Computed values

amorphous multicomponent oxide with In, Ga and Zn cations in a mole ratio of 1:4:1, Ga atom (bonded to 5 O; 3.34 Å from the defect) at an O vacancy (charge 0; the missing O was bonded to 1 In and 2 Ga; nearest metals Ga at 1.8 Å, In at 1.8 Å, Ga at 2.6 Å, Ga at 3.3 Å and Ga at 3.3 Å) | r2SCAN (remark: not checked against measurements; a learned potential made the glass; with the core hole its sign may differ) | Ga 1s binding energy shift without final-state effects, relative to the Ga average in the defect-free film -0.45 eV | initial-state ΔBE(Ga 1s) vs. the same atom without the defect 0.03 eV
rutile stannic oxide (#136), Cd atom occupying a Sn lattice site (CdSn), M_tot = 2 μ_B at q = 0, M_tot = 1 μ_B at q = -1 | HISS (remark: such values missed their lab check) | Franck–Condon relaxation energy in charge state 0 after a vertical transition from charge state -1 1.09 eV | Franck–Condon relaxation energy in charge state -1 after a vertical transition from charge state 0 1.42 eV
Rh(C₂H₄)₂* → Rh(C₂H₄)* + C₂H₄* over RhAl(110) terminated by Al and Rh, Al(CH₃) precoverage 4.0 nm⁻², 1.01 nm² surface supercell | r2SCAN+rVV10//rev-vdW-DF2 (remark: this method puts whole depositions too far uphill; an adsorbed state may be short-lived; the layer rearranges into a lower form than its reference) | reaction energy for separately adsorbed reactants and products -1.27 eV
an O vacancy near the interface of Al2SiO5 on GaN(0001), 3.3 Å into the amorphous Al2SiO5 from interface 2, the N face, (000-1), of GaN against Al2SiO5, at a site bonded to 1 Al + 1 Si | HSE06 (remark: one site in one model) | spin-only total magnetic moment of the supercell, charge state 0 0.00 μB | shortest distance between neighbouring atoms across the vacancy, Si-Al, charge state 0 2.59 angstrom
monoclinic gallium(III) oxide, Li-Hf pair (LiGa–HfGa), charge -1, on the Ga site with 6 O at 1.94 to 2.07 Å, atom: O with 1 Ga at 1.81 Å, 1 Hf at 1.94 Å and 1 Li at 2.13 Å, 1.9 Å from the defect | r2SCAN ΔSCF (remark: such values missed their lab check) | O 1s binding energy shift with respect to the corresponding site in the pristine bulk -0.73 eV | O 1s core-level binding energy shift relative to the average over O sites in the perfect crystal -0.95 eV | O 1s initial-state CLS vs. the equivalent site in defect-free bulk -0.74 eV | final-state contribution to the O 1s core-level shift relative to the same site in the perfect crystal 0.01 eV
clean Si0.25Ge0.75(001)-2×1, band of the Si-Si stretch of SiH bonded to two Cl and Si (mixed with the symmetric Si-Cl stretch of Cl bonded to Si; motion of the slab's own bonds; one mode per cell) at the reacting site after the step SiH2Cl2(g) → SiHCl2* + H* (at the two atoms of one dimer (bare Si and bare Si)), 2.5 nm² cell | rev-vdW-DF2 (remark: the product may have lower forms) | wave number (harmonic) 430 1/cm
Zr-doped Σ7 (321)[1̄11] symmetric tilt grain boundary in fcc Rh, 1 solute atom per 0.81 nm² | RPBE (remark: only its sign in r2SCAN was checked against measurements) | change in Griffith work of interfacial separation per solute atom (Rice-Wang, negative if embrittling), solute at the energetically preferred site on either fracture surface 0.01 eV
am-In₂O₃, O atom (bonded to 4 In; 3.25 Å from the defect) at an O vacancy holding two H (charge +2; as one H on metal and a hydroxyl; the missing O was bonded to 3 In; nearest metals In at 2.2 Å, In at 2.3 Å, In at 2.4 Å, In at 3.2 Å and In at 3.2 Å) | r2SCAN (remark: not checked against measurements; a learned potential made the glass; without the cell's charged background, about 0.2 eV higher per unit of positive charge; with the core hole its sign may differ) | O 1s binding energy shift without final-state effects, relative to the O average in the defect-free film -0.03 eV | initial-state ΔBE(O 1s) vs. the same atom without the defect 0.21 eV
V_N–F complex near the SiO₂/polar GaN interface, interface 2 (SiO₂ on N-polar GaN(0001̄)), 5.9 Å into the GaN | HISS (remark: one site in one model; shallow levels aren't counted) | stable defect charge at E_F − E_V = 0, with E_V that of GaN 2 e | stable defect charge state at E_F = E_C of GaN 0.00 e
monoclinic Hf₀.₅Zr₀.₅O₂, space group P21/c, anion-doped with carbon (1.56% of anion sites) and containing 1.56% compensating oxygen vacancies, relaxed lattice parameters and positions (zero stress), one Hf₁₆Zr₁₆CO₆₂ SQS, no configurational averaging | r2SCAN+rVV10 | mean Hf charge state from Bader partitioning, positive for electron loss 2.70 e | mean Zr charge state from Bader partitioning, positive for electron loss 2.66 e | mean O charge state from Bader partitioning, positive for electron loss -1.35 e | mean C charge state from Bader partitioning, positive for electron loss -1.96 e
migration of the H atom deeper into Mo at its (111) surface, H areal density 1.9 nm⁻², from the energetically preferred site in the top 2.15 Å to that 2.15–4.3 Å below the surface | rev-vdW-DF2 (remark: this method missed its lab check) | overall classical barrier height (ZPE excluded) 0.24 eV | ZPE-corrected barrier minus uncorrected barrier -0.03 eV | ν_0(300 °C) 1.1e+13 s⁻¹
a-InGaZnO₄ (low density, 5.53 g/cc), O atom (of a hydroxyl; neighbours Ga at 1.94 Å (which has 4 O), Zn at 2.08 Å (4 O), Zn at 2.11 Å (4 O); H at 0.986 Å; 0.99 Å from the defect) at interstitial H (charge +1; as a hydroxyl; nearest metals Zn at 2.5 Å, Ga at 2.5 Å, Zn at 2.5 Å, Ga at 2.7 Å and Zn at 3.0 Å), broadened by 1 eV, energy scale aligned to the experimental peak of ZnO | r2SCAN with half a core hole (remark: not checked against measurements; a learned potential made the glass) | absorption cross-section at the only O K-edge peak 1.62 Mb
α-cristobalite SiO₂(101) surface with 4.9 single silanol groups per nm², band of the Si-O stretch of OH bonded to Si (mixed with the motion of the slab's own bonds; bend of OH bonded to Si; 2 modes per cell) at the reacting site before the step O-SiMe3* + InMe3 → O-InMe2* + SiMe4 (earlier: SiMe3(NMe2) binds at O-H and loses NMe2 as HNMe2), 1.6 nm² supercell | PBEsol | mean length of the bonds involved in the stretch 1.634 angstrom
ordered Hf₀.₅Zr₀.₅O₂ (#7), La-Al pair (LaZr–AlHf), polar orthorhombic phase, Hf and Zr in alternate (001) planes, charge -1, spin 1/2, about C1 symmetry, nucleus: O with 2 Zr at 2.05 to 2.16 Å and 1 Hf at 2.12 Å, 4.57 Å from the atom with the most spin | HSE06 (remark: this charge is never the stable one) | oxygen-17 hyperfine interaction tensor eigenvalue closest to zero 0.38 MHz | intermediate-magnitude principal value of the ¹⁷O hyperfine tensor 0.47 MHz | oxygen-17 hyperfine interaction tensor eigenvalue farthest from zero -7.99 MHz | core correction A_1c to the ¹⁷O Fermi-contact hyperfine coupling 2.17 MHz
amorphous multicomponent oxide with In, Ga and Zn cations in a mole ratio of 5:1:3, O atom (neighbours Zn at 1.93 Å (which has 4 O), Zn at 1.98 Å (4 O), Zn at 2.00 Å (4 O), In at 2.35 Å (5 O); 3.05 Å from the defect) at an O vacancy holding one H (charge +1; as H on metal; the missing O was bonded to 3 In and 1 Zn; nearest metals Zn at 1.9 Å, In at 2.1 Å, In at 2.2 Å, In at 2.8 Å and Zn at 3.0 Å) | LAK on r2SCAN geometries (remark: such values missed their lab check; a learned potential made the glass) | electric quadrupole coupling constant C_Q of the O-17 nucleus 5.09 MHz | quadrupolar asymmetry parameter η_Q 0.48
baddeleyite (zirconium dioxide), Tc atom occupying a Zr lattice site (TcZr), M_tot = 1 μ_B at q = +2, M_tot = 2 μ_B at q = +1 | r2SCAN (remark: the host also self-traps holes; such barriers missed their lab check, and real ones can be far lower) | height of the crossing point above the initial-state minimum in the configuration coordinate diagram, hole capture at q = +1 0.00 eV | nonradiative hole capture barrier in the Marcus approximation, charge state +1 before capture 0.00 eV
O diffusion in fcc Ir along the Σ3 (111) symmetric tilt grain boundary with tilt axis [11̄0] | r2SCAN (remark: this method missed its lab check) | segregation energy from the Ir lattice interior, most stable bulk site as reference (negative = stable segregation) -0.19 eV
zinc-blende gallium(III) phosphide (#216), Br atom occupying a P lattice site (BrP) | DD-RSH-CAM | ZPL (h⁺ capture at q = +1) 1.66 eV | lattice relaxation energy for hole capture by the +1 charge state 0.06 eV | emission maximum assuming radiative hole capture by a center of charge +1 1.60 eV | FWHM at 300 K of the luminescence from hole capture by a centre of charge +1 0.13 eV
amorphous In-Zn mixed oxide with a molar In-to-Zn ratio of 1:1, Zn atom (bonded to 4 O at 1.96 to 2.04 Å), quenched sample no. 6, free of defects | HSE06 on r2SCAN geometries (remark: such values missed their lab check; a learned potential made the glass) | ⁶⁷Zn C_Q 16.1 MHz
a single Ni adatom at an A step (with a square microfacet) of Au(111) | transition-state theory on r2SCAN+rVV10 (remark: this method missed its lab check on barriers) | terrace diffusion hop rate per path at 25 °C 4.2e+09 s⁻¹ | terrace diffusion hop rate per path at 100 °C 1.4e+10 s⁻¹ | terrace diffusion hop rate per path at 250 °C 5.6e+10 s⁻¹
β-Si3N4 (P63/m), C on Si's site next to Hf on Si's site, net spin 1 μB at charge -1 and 0 μB at charge -2 | HSE06 (remark: it has rearranged away from the named sites) | mass-weighted displacement ΔQ between charge states -1 and -2 6.08 amu^½ Å | maximum atomic displacement between charge states -1 and -2 1.16 angstrom
Mg-on-Ga substitution close to the interface of a pseudomorphic Al₀.₂₅Ga₀.₇₅N layer on GaN(0001), 4.0 Å into the Al0.25Ga0.75N from interface 1, the Ga face, (0001), of GaN against Al0.25Ga0.75N | HSE06 (remark: one site in one model; this method missed its lab check) | E_t − E_v (0/-1), GaN 0.13 eV
amorphous Ga-Zn mixed oxide with a molar Ga-to-Zn ratio of 5:1, Ga atom (with a share of the trapped electrons; neighbours O at 1.87, 1.89 and 1.94 Å; nearest metal Ga at 2.40 Å; 1.61 Å from the defect) at an O vacancy (charge 0; the missing O was bonded to 2 Ga and 1 Zn; nearest metals Ga at 1.6 Å, Ga at 1.7 Å, Zn at 2.6 Å, Ga at 3.0 Å and Ga at 3.3 Å) | r2SCAN (remark: a learned potential made the glass) | n_s(defect) − n_s(no defect) within the same atom's sphere 0.10
OH + H on Si(100)-(2×1), one each per dimer, OH same-side along the row, recoil ejection of H from the surface, H atom 0.64 Å below the topmost atom, with 1 H-Si bond to the surface, 3.692 eV recoil along the outward surface normal, 1.18 nm² cell, 0 K, single trajectory | r2SCAN molecular dynamics | maximum restoring force F_max on H 2.85 eV/Å | upward displacement of the H atom at maximum force 0.53 angstrom | polar ejection angle θ as the H clears the surface 27 degrees | E_∥ of H as it clears the surface 0.05 eV | kinetic energy of the substrate when H clears the surface 0.03 eV | largest displacement of any substrate atom when the hydrogen atom breaks free of the surface 0.07 angstrom